Calculated properties

At the GGA-PBEsol level, ScFe2In (Fm-3m) shows a net magnetic moment of 0.81 μB/atom.

At the optB88-vdW level, VCrIr3Fe3 (P-6m2) (remark: doubtful) shows a net magnetic moment of 0.42 μB/atom.

At the optB86b-vdW+SOC level, ReAg8 (I4/mmm, No. 139) shows a net magnetic moment of 0.16 μB/atom.

At the r²SCAN0 level, Cu2CrInO4 (C2/m, No. 12) (remark: not the ground state) shows a net magnetic moment of 0.00 μB/atom.

According to AM05, Sc2MnAuC (P4/mmm) (at 4 GPa) (remark: not the ground state) has a net magnetic moment of 0.42 μB/atom.

At the GGA-PBEsol level, SrMnCuP2 (I-4m2, No. 119) (remark: not the ground state) shows a net magnetic moment of 0.60 μB/atom.

At the r²SCAN level, Cu2CoGeSe4 (I-42m, No. 121) (with the lattice vectors of Cu2CoSnSe4) shows a net magnetic moment of 0.00 μB/atom.

At the GGA-PBEsol level, Zr2TiCo6Ge3 (Immm) shows a net magnetic moment of 0.50 μB/atom.